Simulation summary

| crystal | system | functional | remark | result |
|---|---|---|---|---|
| wurtzite AlN | mercury substituting for aluminum, charge 0, spin 1/2, about C3v symmetry, nucleus: N with 4 Al at 1.91 to 1.92 Å, 5.25 Å from the atom with the most spin | DD-PBE0 on HSE06 geometries | - | ¹⁴N isotropic hyperfine coupling constant 4.77 MHz; axial part b of the ¹⁴N hyperfine interaction (A∥ = a_iso + 2b) 1.41 MHz; ¹⁴N quadrupole coupling constant e²qQ/h 0.22 MHz; ∫(ρ↑ − ρ↓) dV over the atom's Voronoi cell 0.027 electrons |
| hexagonal BN | aluminum substituting for boron complexed with antisite boron on the nitrogen sublattice, at the measured lattice, charge -1, spin 1/2, about Cs symmetry, nucleus: N with 3 B at 1.46 to 1.59 Å and 1 Al at 2.05 Å, 2.86 Å from the atom with the most spin | r2SCAN on HSE06 geometries | in a test radical the isotropic part was over 25% off the all-electron value | ¹⁴N isotropic hyperfine coupling constant 2.15 MHz; axial part b of the ¹⁴N hyperfine interaction (A∥ = a_iso + 2b) 0.37 MHz |